First-principles data

Compound & Space group & System & Functional & Result & experiment \\
\hline
TlSbS$_{2}$ & R3, No. 146 & - & r2SCAN with spin-orbit coupling & valence-band-edge spin splitting calculated with r²SCAN 19 meV; r2SCAN-calculated Rashba SOC parameter α of the VB edge 0.43 eV Å; fraction of the valence-band-edge spin texture along a single axis (r2SCAN) 58 %; overall weight of one spin axis in the VB-edge spin texture with the r2SCAN meta-GGA 58 %; conduction-band-edge spin splitting calculated with r²SCAN 56 meV & - \\
CaAs$_{2}$O$_{6}$ & P$\bar{3}$1m, No. 162 & - & DFT-r2SCAN & electron density-of-states effective mass 0.49 m₀; lightest principal electron mass 0.44 m₀; electron effective mass in the heaviest direction 0.67 m₀; CB to CB+1 separation ΔE at the CBM k-point 1.74 eV; hole DOS mass 17.86 m₀; minimum eigenvalue of the hole effective-mass tensor 3.76 m₀ & - \\
MgIr2Al2 & I4/mmm & - & r2SCAN+rVV10 & volume 14.3 A^3/atom & - \\
CaGa$_{2}$Ge$_{2}$O$_{8}$ & P$\bar{1}$, No. 2 & - & DD-r2SCANH with spin-orbit coupling & calculated band gap 6.12 eV & - \\
rubidium palladium platinum telluride Rb$_{2}$PdPt$_{2}$Te$_{4}$ & Fmmm, No. 69 & - & DFT-HSE06 & calculated band gap 1.05 eV & - \\
ordered Hf$_{0.75}$Zr$_{0.25}$N & Pm$\bar{3}$m, No. 221 & - & DFT-PBEsol & logarithmically averaged phonon energy ħω_log 27.4 meV; λ$_{L}$ (clean limit) 28 nm; clean-limit coherence length 129 nm; spread of SC gap Δ(k) over the FS 46 %; λ⟨ω²⟩ 1080 meV² & - \\
KHS & R3m & - & DFT-r2SCAN & ΔH$_{f}$ -0.91 eV per atom & KHS (R-3m): formation enthalpy -264.3 kJ/mol (298.15 K) \\
CuGa2Si2As5 & P1 & - & a calculation of effective masses (r2SCAN on HSE06's structure, without spin-orbit coupling) & average effective mass of holes 0.35 m₀; electron density-of-states effective mass 0.28 m₀; lightest principal electron mass 0.16 m₀; electron effective mass in the heaviest direction 0.21 m₀; CB to CB+1 separation ΔE at the CBM k-point 0.80 eV; hole DOS mass 0.70 m₀ & - \\
Zr$_{2}$MoC$_{2}$P & R3m, No. 160 & - & DFT-r2SCAN & net magnetic moment μ 0.00 Bohr magnetons per atom & - \\
potassium sodium aluminum fluoride KNa$_{2}$AlF$_{6}$ & Fm$\bar{3}$m, No. 225 & - & DFT-HSE06 & calculated minimum direct band gap 7.49 eV & - \\
elpasolite Cs2NaScBr6 & Fm-3m & - & DFT-HSE06 & calculated band gap 4.54 eV & - \\
sodium tantalum vanadium oxide Na$_{2}$TaVO$_{6}$ & R3, No. 146 & - & DFT-r2SCAN & calculated minimum direct band gap 2.35 eV & - \\
ZnGeAsP & I2$_{1}$2$_{1}$2$_{1}$, No. 24 & - & DFT-r2SCAN & calculated minimum direct band gap 1.16 eV & - \\
NaCl-type CdTe & - & - & rev-vdW-DF2 & net magnetic moment μ 0.00 Bohr magnetons per atom & - \\
scandium molybdenum oxide Sc$_{6}$MoO$_{12}$ & R$\bar{3}$, No. 148 & temperature: 300 & Boltzmann equation in PET-MAD, on a structure that the potential relaxed and DFT didn't & ratio of coherences' conductivity κ$_{C}$ to total lattice thermal conductivity at 300 K (Boltzmann equation, machine-learned force field) 23 %; relative weight of the four-phonon channel in the scattering of phonons that carry heat, from MLIP-based Boltzmann transport at 300 K 9 %; phonon mean-free-path at a normalised accumulated thermal conductivity of 0.5 at 300 K (Peierls–Boltzmann equation, ML interatomic potential) 16.0 nm & - \\
beryllium palladium fluoride BePdF$_{4}$ & I$\bar{4}$, No. 82 & temperature: 300 & Boltzmann equation in PET-MAD, on a structure that the potential relaxed and DFT didn't & ratio of coherences' conductivity κ$_{C}$ to total lattice thermal conductivity at 300 K (Boltzmann equation, machine-learned force field) 2 %; relative weight of the four-phonon channel in the scattering of phonons that carry heat, from MLIP-based Boltzmann transport at 300 K 8 %; phonon mean-free-path at a normalised accumulated thermal conductivity of 0.5 at 300 K (Peierls–Boltzmann equation, ML interatomic potential) 28.6 nm & - \\